DFT results

| formula | space group | system | functional | remark | result |
|---|---|---|---|---|---|
| PdWP2 | P63/mmc | (10-10) surface, 11.8 Å film | HSE06 | - | density of states within about 0.2 eV of the Fermi energy 0.280 states/eV per atom |
| TeSe2 | - | sheet | AM05 | - | CBM depth below vacuum 5.1 eV |
| Ti3CrN4 | R-3m | (11-20) surface, 4.5 Å film | r²SCAN | - | magnetization M 0.6 μB/atom |
| TaVB3 | Cmcm | (001) surface, 9.1 Å film | r²SCAN+SOC | doubtful: it includes the strain energy of another functional's geometry | surface energy γ 3.2 J/m^2 |